clean α-Al₂O₃(0001) surface, surface Al atom (bonded to 5 O; 1.5 Å below the adsorbate-free surface's top heavy atom) beside reacted SiMe3F (split into C2H6FSi (on Al and O) and CH3 (on Al)), 0.73 nm⁻² coverage by r2SCAN ΔSCF on r2SCAN+rVV10 geometries (remark: its lab check passed, but had no case like this; other products may be lower) => Al 2p3/2 relative binding energy (substrate line set to zero) 0.26 eV, initial-state contribution to the Al 2p3/2 core-level shift relative to the substrate peak 0.13 eV, final-state component of the Al 2p3/2 CLS (referenced to the substrate line) 0.13 eV